With DFT-PBEsol, we obtain for the (010) Ba$_2$HfOS$_3$ surface [No. 71] (t$_{film}$ = 7.5 Å) an E$_{surf}$ of 0.73 J/m2.
Calculations on Pd$_7$CuP$_2$ [No. 139] with DFT-PBEsol yield a ΔE$_f$ of -0.40 eV/atom.
Calculations on Sr substituting for Ca in CaPdBN [P4/nmm] (1 in 16) with r2SCAN+SOC (remark: doubtful: it includes the strain energy of another functional's geometry) yield a substitution energy E$_{sub}$ of 0.30 eV.
With DFT-HSE06, we obtain for the (110) PtZnIn surface [No. 216] (t$_{film}$ = 4.3 Å) (remark: doubtful: it includes the strain energy of another functional's geometry) an E$_{surf}$ of 0.92 J/m2.
With DFT-PBEsol, we obtain for a neutral Si vacancy (site 2 of 2) in W2TiSi2C5 [R3m] (40-atom cell, from the pure elements) a formation energy of 4.11 eV.
Calculations on Ta$_6$W$_5$Co [No. 71] with DFT-HSE06 yield an average volume per atom of 16.4 Å³ per atom.
With TPSS, we obtain for Ti$_{In}$ (next to 3 As and 1 Sb) in InAl$_2$As$_2$Sb [No. 6] (1/4 substitution) a calculated energy separation between the highest filled and lowest empty states of 0.102 eV.
With DFT-PBEsol, we obtain for Y3Ag8 [C2/m] a ΔE$_f$ of -0.25 eV/atom.
With DFT-PBEsol, we obtain for Pd substituting for Zn in ZnTe [F-43m] (1 in 16) (remark: doubtful: the moment doesn't fit the electron count, so bands are partly filled on this k-mesh) a total magnetization of the cell of 0.889 μB and a largest atomic spin magnetic moment of 0.269 μB.
With MACE-MPA-0+D3(BJ) (machine-learned potential), we obtain for TeOSe [P21/m] an average volume per atom of 21.5 Å³ per atom.
Calculations on Cu substituting for Fe in D019 Fe3Ga [P63/mmc] (1 in 18) with PET-OMat-S (machine-learned potential) yield a substitution energy E$_{sub}$ of 0.38 eV.
With DFT-r2SCAN, we obtain for neutral V$_{O}$ (next to 2 Mn and 2 Ni) in inverse spinel NiMn$_2$O$_4$ [No. 74] (calculated in a cell of 28 atoms) an average outward displacement of the defect's nearest neighbors of -0.079 Å and a greatest distance moved by any host atom of 0.210 Å.
Calculations on the (110) surface of ScMoO4F [C2/m] (10.5 Å film) with HISS yield a VBM depth below vacuum of 10.61 eV.
Calculations on VMoS3Se [Cm] with DFT-PBEsol yield an electronic density of states near the Fermi level (within about 0.4 eV) of 0.354 states/eV per atom, a spin polarisation near the Fermi level of -18.45 % and a largest atomic spin magnetic moment of 0.609 μB.
With r2SCAN+D3(BJ)-ATM, we obtain for the (100) surface of Pd2AuAg2In2 [C2/m] (9.1 Å film) an electronic density of states near the Fermi level (within about 0.2 eV) of 0.390 states/eV per atom.
Calculations on neutral V$_{Sb}$ in a sheet of TiSbSe$_4$ (36-site supercell, all Δμ = 0 relative to the elemental phases) with PET-MAD-S 1.6 (machine-learned potential) yield a formation energy of 2.06 eV.
Calculations on S$_{O}$ (site 1 of 2) in BaRh$_4$O$_8$ [No. 166] (1/16 substitution) with DFT (LDA) (remark: doubtful: it includes the strain energy of another functional's geometry) yield a substitution energy E$_{sub}$ of 1.18 eV.
With SevenNet-l3i5 (machine-learned potential), we obtain for SrCaLaFe3O9 [P3m1] an average volume per atom of 11.8 Å³ per atom.
Calculations on ScInS2 [P63/mmc] with r2SCAN+D3(BJ) yield a calculated largest energy gap near the Fermi level of 0.614 eV and a calculated energy separation between the highest filled and lowest empty states of 0.614 eV.
With MACE-MPA-0 (machine-learned potential), we obtain for the (010) Ag$_2$HgGeSe$_3$Te surface [No. 8] (t$_{film}$ = 12.6 Å) an E$_{surf}$ of 0.24 J/m2.
Calculations on the (11-20) surface of Ti4InC2P [P-6m2] (4.7 Å film) with DFT-HSE06 yield an electron work function of 3.92 eV.
Calculations on Hf$_4$CoZn [No. 123] with DFT-HSE06 yield a calculated band gap of 0.00 eV.
With DFT-r2SCAN, we obtain for Mg2NbPd3 [P4/mmm] an average volume per atom of 15.7 Å³ per atom.
With DFT-HSE06, we obtain for the (10$\bar{1}$1) Pt$_3$Zn$_2$ surface [No. 166] (t$_{film}$ = 7.3 Å) a calculated band gap of 0.00 eV.
With r2SCAN+D3(BJ), we obtain for ordered Hf$_{0.25}$Zr$_{0.75}$Se$_2$ [No. 166] an average volume per atom of 26.1 Å³ per atom.
Calculations on the (110) ferroelectric orthorhombic HfO$_2$ surface (t$_{film}$ = 7.2 Å) with HISS yield a calculated direct gap E$_g$,dir of 6.049 eV. When bulk HfO2 (phase not stated) is measured, the smallest direct gap is 5.9 eV.
With DFT-PBEsol, we obtain for the (110) ordered Ba$_{0.25}$Ca$_{0.75}$Se surface [No. 123] (t$_{film}$ = 15.3 Å) an electron affinity χ of 2.54 eV.
With HSE12, we obtain for the (110) Ca$_3$Pd$_2$Au surface [No. 123] (t$_{film}$ = 9.9 Å) (remark: doubtful: it includes the strain energy of another functional's geometry) an E$_{surf}$ of 0.65 J/m2.
Calculations on neutral Sn$_{Ti}$ in TiNbZnSn [No. 47] (calculated in a cell of 32 atoms) with DFT-HSE06 yield an electronic density of states near the Fermi level (within about 0.4 eV) of 0.362 states/eV per atom.
With DFT-PBEsol, we obtain for Ge$_{As}$ (8-fold site) in Zr$_3$Ti$_4$As$_4$ [No. 71] (x_Ge = 12.5%) an electronic density of states near the Fermi level (within about 0.4 eV) of 0.710 states/eV per atom.
Calculations on the (100) Cu$_3$Ge surface [No. 139] (t$_{film}$ = 11.0 Å) with DFT-r2SCAN yield an average nearest-neighbor distance of 2.515 Å, a slab thickness d between the centres of the outermost atoms of 9.400 Å and a shortest interatomic contact of 2.454 Å.
Calculations on Ta$_{Sc}$ in LaSc$_2$In$_3$ [No. 123] (1/8 substitution) with vdW-DF-cx (remark: doubtful: it includes the strain energy of another functional's geometry) yield a substitution energy E$_{sub}$ of 2.30 eV.